Computed values

[HISS] α-quartz SiO2 [P3221], Mg on Si's site next to interstitial H, net spin 1 μB at charge +2 and 0 μB at charge +1 (remark: it has rearranged away from the named sites; the same atoms are lower as another defect; such values missed their lab check): vertical emission energy if radiative (electron capture at charge +2) = 6.13 eV, vertical photoionization energy (hole release from charge +2) = 2.84 eV
[HISS] ordered Hf0.5Zr0.5O2 [Pc], Ga_{Hf} center, spin magnetic moments of 2 and 1 μB in charge states +1 and 0, respectively, metastable in charge state 0 (remark: the same atoms are lower as another defect; such values missed their lab check): vertical emission energy if radiative (electron capture at charge +1) = 3.87 eV
[HISS] monoclinic HfO2 [P2_1/c], Br_{O} center, O site in a shell of 3 Hf, mean radius 2.08 Å, charge states +4 and +3 with net moments of 1 μB and 0 μB respectively (remark: it has rearranged away from the named sites; one charge is never the lowest (negative U); such values missed their lab check): vertical emission energy if radiative (electron capture at charge +4) = 4.69 eV
[HSE06] 4H-SiC [P6_3mc], Be_{C} center, cubic-like C lattice site (k), N↑ − N↓ = 0 at charge +2 and 1 at charge +1 (moments in μB), local-minimum but not lowest-energy structure at charge +1 (remark: it has rearranged away from the named sites; one charge is never the lowest (negative U); such energies were too low in their lab check): vertical emission energy if radiative (electron capture at charge +2) = 1.20 eV, vertical photoionization energy (electron release from charge +1) = 2.20 eV, vertical emission energy if radiative (hole capture at charge +1) = 0.94 eV, vertical photoionization energy (hole release from charge +2) = 1.94 eV
[HISS] GaN, V_{N}-Li_{Ga} pair, total spin moment of 0 μB in the +1 charge state and 1 μB in the 0 charge state (remark: one charge is never the lowest (negative U); such values missed their lab check): vertical emission energy if radiative (electron capture at charge +1) = 1.11 eV, vertical photoionization energy (electron release from charge 0) = 3.25 eV, vertical emission energy if radiative (hole capture at charge 0) = 0.81 eV, vertical photoionization energy (hole release from charge +1) = 2.95 eV
[r2SCAN] Si, V_{Si}-N_{Si} pair, total spin moment of 0 μB in the +1 charge state and 1 μB in the 0 charge state (remark: such energies were too low in their lab check): vertical emission energy if radiative (electron capture at charge +1) = 0.55 eV, vertical photoionization energy (hole release from charge +1) = 0.23 eV
[DD-r2SCAN] monoclinic ZrO2 [P21/c], Ru on Zr's site, net spin 1 μB at charge -3 and 0 μB at charge -4, in a metastable form at charge -3 (remark: one charge is never the lowest (negative U); a lower electronic state was found; the host also self-traps holes; such values missed their lab check): vertical emission energy if radiative (hole capture at charge -4) = 3.42 eV